We ran at 0 K, r²SCAN+D4 on SeOF₂ (seleninyl fluoride) (space group Pca2₁, #29) and found that its largest clamped n³r is 58.7 pm/V, its clamped n³r over the permittivity along the field in the best direction is 12.68 pm/V and its largest clamped Pockels coefficient r is 13.72 pm/V.